Calculated properties

| Formula | Symmetry | System | Theory | Remark | Result |
|---|---|---|---|---|---|
| TeS | P1 | under an applied pressure of 1.5 GPa | PBEsol | - | volumetric strain -5.230 % |
| Ba4Pt intermetallic | Pm-3m | - | LDA | - | cell volume per atom 44.6 Å3/atom |
| Cu4PtNi intermetallic | Pm | - | r²SCAN | - | ΔEf -0.05 eV/atom |
| La4Au3Cu intermetallic | Pmm2 | - | PBEsol | - | ΔEf -0.62 eV/atom |
| WSnSeS3 | - | sheet, on the lattice of WReSeS3 | r2SCAN+rVV10 | - | density of states within about 0.2 eV of the Fermi energy 0.438 states/eV per atom |
| La5Si2O12 | C2/m | - | HSE06 | - | density of states within about 0.4 eV of the Fermi energy 0.331 states/eV per atom |
| Sc4ZrNi5 intermetallic | P4/mmm | shear strain of +1.5% between the [001] and [100] directions | r²SCAN | - | ⟨dNN⟩ 2.710 Å; shortest Zr–X distance (X in the first shell) 2.692 Å; largest Zr–ligand distance in the first coordination shell 2.716 Å |
| CaMn2O5 (calcium manganese oxide) | Pmmn | - | r²SCAN | not the ground state | net magnetization 0.75 μ_B/atom |
| Y3NbO7 | Pnma | - | LDA | doubtful: it includes the strain energy of another functional's geometry | ΔEf -3.77 eV/atom |
| LaSeH | P-6m2 | - | r²SCAN | - | E_onset (α = 10 μm⁻¹) 3.289 eV; spectral reflectance at 589 nm 24.05 %; refractive index at 589 nm 2.924; k (589 nm) 0.000; refractive index at 193 nm 2.323; k (193 nm) 2.457 |
| PtZrSe3Te | Pm | - | MS-B86bl | - | calculated E_gap 0.00 eV |
| CdScRhPt intermetallic | F-43m | - | HSE06 | - | lowest zone-center optical phonon frequency (negative if imaginary) 125.7 cm-1 |